Computed values

According to r2SCAN meta-GGA, Ge₂N₄Si in #9 (strained +1.12% in shear between [010] and [001]) has an electron effective mass m* of 0.30 m0. At the DFT (PBEsol) level, HfO₆Pb₂Sn in #160 shows an electron effective mass m* of 0.35 m0. According to TPSS, GaIn₂N₅Sc₂ in #160 ((0001) plane strained biaxially by -0.75%) has an electron effective mass m* of 0.50 m0. According to PW91, InKO₆Ti₂ in #121 (under 4 GPa pressure) has an electron effective mass m* of 0.47 m0. According to DFT (PBEsol), a 2D sheet of molybdenum diselenide (+1.2% in-plane uniaxial strain perpendicular to the shortest lattice vector) has an electron effective mass m* of 0.53 m0. At the DFT-LDA level, zinc silicon nitride in #156 (+1% [0001] uniaxial strain) shows an electron effective mass m* of 0.28 m0. According to DFT (PBEsol), O₆SnSrTi₂ in #225 has an electron effective mass m* of 0.58 m0. At the rVV10 level, Al₄S₂SeTe in #156 shows an electron effective mass m* of 0.62 m0.